First-principles data

Formula & Case & Theory & Remark & Result \\
\hline
amorphous oxide of Ga and Zn in the atomic ratio 1:1 & O atom (bonded to 3 Ga at 1.83 to 2.11 Å), defect-free, melt-quenched sample 7 & LAK on r2SCAN geometries & such values missed their lab check; a learned potential made the glass & quadrupole coupling C_Q of ¹⁷O 5.00 MHz \\
amorphous In-Ga-Zn oxide (In:Ga:Zn = 1:1:2) & O atom (bonded to 1 In, 1 Ga and 2 Zn; 3.28 Å from the defect) at an O vacancy with one H 2.1 Å away (charge -1; as H on metal; the missing O was bonded to 1 Ga and 3 Zn; the metals nearest to the vacant site are Ga at 1.5 Å, Zn at 1.7 Å, Zn at 1.8 Å, Zn at 2.0 Å and Zn at 3.3 Å) & r2SCAN & such values missed their lab check; a learned potential made the glass; it may ionize in a larger cell; metals trap two of the electrons, and in HSE06 such forms are almost never as stable as charge +1 & quadrupole coupling C_Q of ¹⁷O 2.64 MHz; field-gradient asymmetry η 0.25 \\
amorphous In-Ga-Zn-O (In:Ga:Zn = 3:2:1) & O atom (bonded to 1 Ga and 2 Zn; 3.23 Å from the defect) at an O vacancy holding one H (charge -1; as H on metal; the missing O was bonded to 1 In, 1 Ga and 2 Zn; nearest metals Ga at 1.8 Å, Zn at 2.1 Å, In at 2.4 Å, Zn at 2.7 Å and Ga at 3.2 Å) & r2SCAN & such values missed their lab check; a learned potential made the glass; it may ionize in a larger cell; metals trap two of the electrons, and in HSE06 such forms are almost never as stable as charge +1; the sign means little, as η is near 1 & quadrupole coupling C_Q of ¹⁷O -3.97 MHz; field-gradient asymmetry η 0.90 \\
amorphous In-Ga-Zn-O (In:Ga:Zn = 2:1:1) & O atom (bonded to 2 In and 1 Zn; 2.98 Å from the defect) at an O vacancy holding one H (charge -1; as H on metal; the missing O was bonded to 3 In and 1 Zn; nearest metals Zn at 1.7 Å, In at 1.9 Å, In at 2.0 Å, In at 2.4 Å and Ga at 3.7 Å) & HSE06 on r2SCAN geometries & such values missed their lab check; a learned potential made the glass; it may ionize in a larger cell; metals trap two of the electrons, and in HSE06 such forms are almost never as stable as charge +1 & quadrupole coupling C_Q of ¹⁷O 3.30 MHz \\
amorphous In-Ga-Zn-O (In:Ga:Zn = 10:1:1) & O atom (bonded to 2 In and 1 Zn; 3.81 Å from the defect) at an O vacancy with one H 2.5 Å away (charge -1; as H on metal; the missing O was bonded to 2 In and 1 Ga; the metals nearest to the vacant site are In at 1.4 Å, Ga at 1.6 Å, In at 2.2 Å, In at 3.2 Å and In at 3.5 Å) & HSE06 on r2SCAN geometries & such values missed their lab check; a learned potential made the glass; metals trap two of the electrons, and in HSE06 such forms are almost never as stable as charge +1 & quadrupole coupling C_Q of ¹⁷O 3.75 MHz \\
amorphous In2O3 & O atom (bonded to 4 In at 2.10 to 2.31 Å) (the higher in coupling of 2 such), defect-free, quenched sample 5 & r2SCAN with semicore states & such values missed their lab check; a learned potential made the glass & quadrupole coupling C_Q of ¹⁷O 3.54 MHz \\
amorphous oxide of Ga and Zn in the atomic ratio 1:5 & O atom (bonded to 1 Ga and 3 Zn at 1.83 to 2.14 Å), defect-free, melt-quenched sample 3 & LAK on r2SCAN geometries & such values missed their lab check; a learned potential made the glass & quadrupole coupling C_Q of ¹⁷O -2.35 MHz \\
amorphous oxide of In and Ga in the atomic ratio 2:1 & O atom (bonded to 4 In; 3.25 Å from the defect) at an O vacancy (charge 0; the missing O was bonded to 3 In; nearest metals In at 1.7 Å, In at 2.0 Å, In at 2.2 Å, In at 3.2 Å and In at 3.3 Å) & LAK on r2SCAN geometries & such values missed their lab check; a learned potential made the glass & quadrupole coupling C_Q of ¹⁷O -2.04 MHz \\
glassy Ga2O3 & O atom (bonded to 3 Ga at 1.84 to 2.04 Å) (the lower in coupling of 2 such), defect-free, melt-quenched sample 7 & r2SCAN with semicore states & such values missed their lab check; a learned potential made the glass & quadrupole coupling C_Q of ¹⁷O 4.69 MHz \\
amorphous In-Ga-Zn-O (In:Ga:Zn = 2:3:1) & O atom (bonded to 1 In and 2 Ga; 3.28 Å from the defect) at an O vacancy (charge 0; the missing O was bonded to 1 In and 2 Ga; nearest metals Ga at 1.6 Å, In at 1.7 Å, Ga at 2.8 Å, Ga at 3.2 Å and Ga at 3.6 Å) & LAK on r2SCAN geometries & such values missed their lab check; a learned potential made the glass; includes a lasting rearrangement of the glass & quadrupole coupling C_Q of ¹⁷O 5.26 MHz \\
amorphous oxide of In and Ga in the atomic ratio 1:2 & O atom (bonded to 2 In and 1 Ga at 1.83 to 2.20 Å), defect-free, melt-quenched sample 7 & r2SCAN with semicore states & such values missed their lab check; a learned potential made the glass; the sign means little, as η is near 1 & quadrupole coupling C_Q of ¹⁷O 3.60 MHz \\
amorphous In-Ga-Zn-O (In:Ga:Zn = 2:1:3) & O atom (bonded to 1 Ga and 3 Zn at 1.82 to 2.23 Å), defect-free, melt-quenched sample 5 & r2SCAN with semicore states & such values missed their lab check; a learned potential made the glass & quadrupole coupling C_Q of ¹⁷O -2.46 MHz \\
amorphous oxide of In and Zn in the atomic ratio 1:1 & O atom (bonded to 4 In; 3.97 Å from the defect) at an O vacancy with one H 2.3 Å away (charge -1; as H on metal; the missing O was bonded to 1 In and 3 Zn; the metals nearest to the vacant site are In at 1.9 Å, Zn at 2.0 Å, Zn at 2.2 Å, Zn at 2.2 Å and In at 3.0 Å) & LAK on r2SCAN geometries & such values missed their lab check; a learned potential made the glass; it may ionize in a larger cell; metals trap two of the electrons, and in HSE06 such forms are almost never as stable as charge +1 & quadrupole coupling C_Q of ¹⁷O 2.23 MHz \\
amorphous In-Ga-Zn-O (In:Ga:Zn = 3:1:2) & O atom (bonded to 2 In and 1 Ga; 3.34 Å from the defect) at an O vacancy holding one H (charge -1; as H on metal; the missing O was bonded to 1 In and 2 Zn; nearest metals Zn at 1.8 Å, In at 1.9 Å, Zn at 1.9 Å, In at 3.1 Å and Ga at 3.5 Å) & HSE06 on r2SCAN geometries & such values missed their lab check; a learned potential made the glass; it may ionize in a larger cell; metals trap two of the electrons, and in HSE06 such forms are almost never as stable as charge +1 & quadrupole coupling C_Q of ¹⁷O 4.77 MHz \\
amorphous In-Zn oxide (In:Zn = 1:3) & O atom (bonded to 2 In and 2 Zn at 1.96 to 2.21 Å), defect-free, quenched sample 5 & r2SCAN with semicore states & such values missed their lab check; a learned potential made the glass & quadrupole coupling C_Q of ¹⁷O -2.10 MHz \\
amorphous In-Ga-Zn oxide (In:Ga:Zn = 5:1:6) & O atom (bonded to 1 In, 1 Ga and 2 Zn; 3.72 Å from the defect) at interstitial H (charge -1; as H on metal; nearest metals Zn at 1.6 Å, In at 2.0 Å, Zn at 2.4 Å, Zn at 2.6 Å and Zn at 3.2 Å) & HSE06 on r2SCAN geometries & such values missed their lab check; a learned potential made the glass; usually not the lowest form at this charge; includes a lasting rearrangement of the glass & quadrupole coupling C_Q of ¹⁷O 1.78 MHz \\
amorphous In-Ga-Zn oxide (In:Ga:Zn = 1:3:2) & O atom (neighbours Zn at 1.83 Å (which has 4 O), Ga at 1.83 Å (4 O), Zn at 1.92 Å (4 O); 2.37 Å from the defect) at an O vacancy with one H 2.6 Å away (charge -1; as H on metal; the missing O was bonded to 1 Ga and 3 Zn; the metals nearest to the vacant site are Ga at 1.5 Å, Zn at 1.7 Å, Zn at 1.8 Å, Zn at 3.0 Å and Ga at 3.3 Å) & r2SCAN & such values missed their lab check; a learned potential made the glass; metals trap two of the electrons, and in HSE06 such forms are almost never as stable as charge +1 & quadrupole coupling C_Q of ¹⁷O 5.67 MHz; field-gradient asymmetry η 0.52 \\
amorphous oxide of In and Ga in the atomic ratio 3:1 & O atom (bonded to 2 In and 1 Ga; to 1 In and 2 Ga without the defect; 2.43 Å from the defect) at interstitial H (charge -1; as a hydroxyl; nearest metals Ga at 2.3 Å, In at 2.6 Å, In at 2.8 Å, Ga at 3.0 Å and In at 3.3 Å) & r2SCAN & such values missed their lab check; a learned potential made the glass; the structure isn't a minimum in HSE06; it may ionize in a larger cell; metals trap two of the electrons, and in HSE06 such forms are almost never as stable as charge +1; includes a lasting rearrangement of the glass; the sign means little, as η is near 1 & quadrupole coupling C_Q of ¹⁷O 5.37 MHz; field-gradient asymmetry η 0.91 \\
amorphous In-Ga oxide (In:Ga = 1:1) & O atom (bonded to 2 In and 1 Ga at 1.91 to 2.19 Å), defect-free, quenched sample 6 & LAK on r2SCAN geometries & such values missed their lab check; a learned potential made the glass & quadrupole coupling C_Q of ¹⁷O 2.94 MHz \\
amorphous In-Ga-Zn-O (In:Ga:Zn = 1:4:1) & O atom (bonded to 1 In, 1 Ga and 1 Zn; 3.11 Å from the defect) at an O vacancy holding one H (charge +1; as H on metal; the missing O was bonded to 1 In, 1 Ga and 2 Zn; nearest metals Zn at 1.9 Å, Zn at 1.9 Å, In at 2.2 Å, Ga at 2.5 Å and Ga at 3.6 Å) & r2SCAN & such values missed their lab check; a learned potential made the glass & quadrupole coupling C_Q of ¹⁷O 4.95 MHz; field-gradient asymmetry η 0.29 \\
amorphous oxide of In and Zn in the atomic ratio 1:5 & O atom (bonded to 3 Zn; 1.62 Å from the defect) at interstitial H (charge -1; as a hydroxyl; nearest metals Zn at 2.5 Å, Zn at 2.5 Å, Zn at 2.5 Å, Zn at 2.6 Å and Zn at 3.1 Å) & r2SCAN & such values missed their lab check; a learned potential made the glass; it may ionize in a larger cell; metals trap two of the electrons, and in HSE06 such forms are almost never as stable as charge +1; the sign means little, as η is near 1 & quadrupole coupling C_Q of ¹⁷O -3.17 MHz; field-gradient asymmetry η 0.93 \\
InGaZnO4 quenched into the amorphous state at 3 K ps⁻¹ & O atom (bonded to 1 In, 2 Ga and 1 Zn; 3.27 Å from the defect) at an O vacancy holding one H (charge -1; as H on metal; the missing O was bonded to 1 In, 1 Ga and 2 Zn; nearest metals Zn at 1.3 Å, Ga at 1.9 Å, Zn at 1.9 Å, In at 2.6 Å and Ga at 3.2 Å) & LAK on r2SCAN geometries & such values missed their lab check; a learned potential made the glass; it may ionize in a larger cell; metals trap two of the electrons, and in HSE06 such forms are almost never as stable as charge +1 & quadrupole coupling C_Q of ¹⁷O -1.68 MHz \\
amorphous Ga-Zn oxide (Ga:Zn = 5:1) & O atom (bonded to 3 Ga; 3.11 Å from the defect) at an O vacancy holding two H (charge 0; as two H on metals; the missing O was bonded to 2 Ga and 1 Zn; nearest metals Ga at 1.7 Å, Ga at 1.9 Å, Zn at 2.0 Å, Ga at 3.0 Å and Ga at 3.2 Å) & HSE06 on r2SCAN geometries & such values missed their lab check; a learned potential made the glass & quadrupole coupling C_Q of ¹⁷O 4.38 MHz \\
amorphous oxide of In and Zn in the atomic ratio 2:1 & O atom (bonded to 4 In; 2.82 Å from the defect) at an O vacancy holding one H (charge -1; as H on metal; the missing O was bonded to 3 In; nearest metals In at 1.7 Å, In at 1.9 Å, In at 2.2 Å, In at 3.3 Å and In at 3.7 Å) & r2SCAN & such values missed their lab check; a learned potential made the glass; it may ionize in a larger cell; metals trap two of the electrons, and in HSE06 such forms are almost never as stable as charge +1 & quadrupole coupling C_Q of ¹⁷O 2.76 MHz; field-gradient asymmetry η 0.70 \\